Simulation summary

Task: estimate the HSE06 result for SrCa3Au2Sb2 in P-4m2.
Answer: calculated bandgap 0.40 eV